Calculated properties

ordered Sn<sub>0.0625</sub>Ge<sub>0.9375</sub> (Cm, #8) by HSE06 hybrid DFT → calculated ε(lowest unoccupied) − ε(highest occupied) 0.102 eV
cadmium tin arsenide (P-4m2, #115) by DFT-LDA → calculated ε(lowest unoccupied) − ε(highest occupied) 0.000 eV
ordered In<sub>0.875</sub>Ga<sub>0.125</sub>As (P2, #3) by optB88-vdW → calculated ε(lowest unoccupied) − ε(highest occupied) 0.000 eV
Cd<sub>5</sub>HgS<sub>2</sub>Se<sub>4</sub> (P3, #143), point defect Sb<sub>S</sub> (next to 3 Cd and 1 Hg), Sb doping level: 25% by optB86b-vdW → calculated ε(lowest unoccupied) − ε(highest occupied) 0.000 eV
ordered InP<sub>0.625</sub>Sb<sub>0.375</sub> (P1, #1) by DFT (PBEsol) (remark: doubtful: it relaxed to a cell whose proportions differ from the given one's by over 8%) → calculated ε(lowest unoccupied) − ε(highest occupied) 0.000 eV
Hg2SeTe (P-4m2) by HSE06 hybrid DFT → calculated ε(lowest unoccupied) − ε(highest occupied) 0.000 eV
CuSbSe (Pnma, #62), neutral point defect V<sub>Sb</sub>, 24-atom host supercell by DFT (PBEsol) → calculated ε(lowest unoccupied) − ε(highest occupied) 0.000 eV
Nb<sub>5</sub>P<sub>6</sub>Ta (C2, #5) by MS-PBEl → calculated ε(lowest unoccupied) − ε(highest occupied) 0.000 eV
TiSnS3Se (P3m1), neutral O interstitial, 36-atom cell by DFT-LDA → calculated ε(lowest unoccupied) − ε(highest occupied) 0.091 eV
ordered In<sub>0.5</sub>Ga<sub>0.5</sub>P<sub>0.5</sub>Sb<sub>0.5</sub> (Cm, #8), point defect Al<sub>In</sub> (next to 1 P and 3 Sb), substituted fraction x = 1/9 by DFT (PBEsol) → calculated ε(lowest unoccupied) − ε(highest occupied) 0.000 eV
As<sub>3</sub>Cd<sub>2</sub>KMg<sub>2</sub> (R-3m, #166) by AM05 → calculated ε(lowest unoccupied) − ε(highest occupied) 0.184 eV
Y3RuO6 (R-3), neutral Cu interstitial, 40-atom cell by HSE06 hybrid DFT → calculated ε(lowest unoccupied) − ε(highest occupied) 1.037 eV, total magnetic moment per cell 3 μB, maximum site-projected spin moment 1.658 μB
ordered InP<sub>0.5</sub>As<sub>0.25</sub>Sb<sub>0.25</sub> (Cm, #8), neutral point defect V<sub>In</sub> (site 2 of 8), 32-atom host supercell by r2SCAN meta-GGA → calculated ε(lowest unoccupied) − ε(highest occupied) 0.000 eV
AsIn<sub>6</sub>N<sub>5</sub> (Cm, #8) by OFR2 → calculated ε(lowest unoccupied) − ε(highest occupied) 0.021 eV
Fr<sub>2</sub>Ga<sub>3</sub> (Fmmm, #69), point defect Sn<sub>Ga</sub> (5-fold site), substituted fraction x = 1/18 by DFT (PBEsol) → calculated ε(lowest unoccupied) − ε(highest occupied) 0.000 eV
FeRh<sub>2</sub>Se<sub>4</sub> (P-1, #2), point defect Au<sub>Fe</sub>, substituted fraction x = 1/4 by r2SCAN-L (remark: doubtful: the moment doesn't fit the electron count, so bands are partly filled on this k-mesh) → calculated ε(lowest unoccupied) − ε(highest occupied) 0.000 eV
Ge<sub>5</sub>Si (P2<sub>1</sub>, #4), point defect P<sub>Si</sub>, substituted fraction x = 1/4 by GFN1-xTB (tight binding) (remark: doubtful: this method may have relaxed the cell to another structure than the given one) → calculated ε(lowest unoccupied) − ε(highest occupied) 0.000 eV
HfSnS2Se2 (C2/m), P substituting for S (next to 3 Sn), 1 in 8 by r2SCANh → calculated ε(lowest unoccupied) − ε(highest occupied) 0.000 eV
BeSe<sub>4</sub>Zn<sub>3</sub> (P-43m, #215), point defect Sb<sub>Zn</sub>, substituted fraction x = 1/12 by DD-r2SCANH → calculated ε(lowest unoccupied) − ε(highest occupied) 1.521 eV, total magnetic moment per cell 1 μB, maximum site-projected spin moment 0.344 μB
tetragonal CuGa2AsS2 (I-4m2, tetragonal), Ge_Ga center, 1 in 10 by HSE06 hybrid DFT → calculated ε(lowest unoccupied) − ε(highest occupied) 0.000 eV
ordered In<sub>0.4</sub>Ga<sub>0.6</sub>P<sub>0.2</sub>Sb<sub>0.8</sub> (Cm, #8) by HSE06 hybrid DFT → calculated ε(lowest unoccupied) − ε(highest occupied) 0.066 eV
AlGa<sub>2</sub>In<sub>3</sub>Sb<sub>6</sub> (P-4m2, #115), point defect Cd<sub>Ga</sub>, substituted fraction x = 1/4 by DFT (PBEsol) → calculated ε(lowest unoccupied) − ε(highest occupied) 0.000 eV
AsCa<sub>3</sub>P<sub>2</sub> (P-62m, #189), neutral point defect N<sub>i</sub>, 36-atom host supercell by HSE06 hybrid DFT → calculated ε(lowest unoccupied) − ε(highest occupied) 0.574 eV, total magnetic moment per cell 1 μB, maximum site-projected spin moment 0.202 μB
CGe<sub>6</sub>Si<sub>5</sub>Sn<sub>2</sub> (P1, #1), neutral point defect Si<sub>Sn</sub> (site 2 of 2), 28-atom host supercell by HSE06 hybrid DFT → calculated ε(lowest unoccupied) − ε(highest occupied) 0.125 eV